First-principles data

According to r2SCAN+D3(BJ), a 2D slab of GaSF (P3m1) (1 monolayer) (remark: doubtful) has an electron affinity χ of 3.3 eV.
According to r²SCAN, LiNbO3-type LiUO₃ (11-20) (d_slab = 8.1 Å) has an electron affinity χ of 3.3 eV.
At the HISS level, PbSnS₂ (10-10) (P-3m1) (d_slab = 8.3 Å) shows an electron affinity χ of 3.9 eV.
At the PBEsol level, a neutral Se antisite on the Te site (SeTe) (3-fold site) in a sheet of Te₂Se (simulation box of 48 atoms) (remark: doubtful) shows an electron affinity χ of 5.0 eV.
According to HSE06, SrOs₂O₆ (10-11) (P-31m) (d_slab = 10.2 Å) has an electron affinity χ of 4.5 eV.
At the HSE06 level, β-Sr₂GeN₂ (110) (d_slab = 4.8 Å) shows an electron affinity χ of 1.5 eV.
According to r2SCAN+rVV10, Cd₃Zn₂S₃Se₂ (100) (Imm2) (d_slab = 8.1 Å) has an electron affinity χ of 4.0 eV.
According to rVV10, a 2D slab of CrPO₅ (P4/n) (2L) has an electron affinity χ of 6.0 eV.
According to LDA, CsBeF₃ (001) (P2₁2₁2₁) (d_slab = 12.9 Å) has an electron affinity χ of 1.1 eV.
At the HSE06 level, CsHgBrI₂ (100) (P2₁/m) (d_slab = 7.8 Å) shows an electron affinity χ of 2.9 eV.
At the PBEsol level, Cs₂CaClI₃ (100) (Immm) (d_slab = 10.7 Å) shows an electron affinity χ of 1.7 eV.
According to vdW-DF3-opt2, Zn₂ZrF₈ (100) (C2/m) (d_slab = 9.4 Å) has an electron affinity χ of 3.8 eV.